DFT results

r²SCAN run on Sn2Ge3SiN8 (space group R3m, no. 160) finished: atomic volume = 10.7 Å³ per atom
r²SCAN run on Y6Sb3Te2Se (space group C2/m, no. 12) finished: atomic volume = 28.7 Å³ per atom
r²SCAN run on Al2AsSb (space group P3m1), at 1 GPa finished: atomic volume = 25.7 Å³ per atom
r²SCAN run on SnPbSi (space group P-3m1) finished: atomic volume = 31.7 Å³ per atom
rVV10 run on AgGaP2Se4S2 (space group C2) finished: atomic volume = 23.6 Å³ per atom
GGA-PBEsol run on Rb3WO3F3 (space group R3, no. 146) finished: atomic volume = 18.9 Å³ per atom
PET-OMAD-S (machine-learned potential) run on CaAg3Au2 (space group Imm2, no. 44) finished: atomic volume = 19.2 Å³ per atom
GGA-PBEsol run on CuAuIn4 (space group P4/mmm, no. 123) finished: atomic volume = 21.9 Å³ per atom